Calculated properties

[MACE-MPA-0 (machine-learned potential)] CoPd (P63/mmc), (10-10) surface, 6.9 Å film: surface energy = 1.48 J/m²